First-principles data

SrN2 (space group I4/mmm) by PBE => DOS within ~0.2 eV of E_F 0.525 states/eV per atom, mean Fermi velocity ⟨v_F⟩ 5.017 10⁵ m/s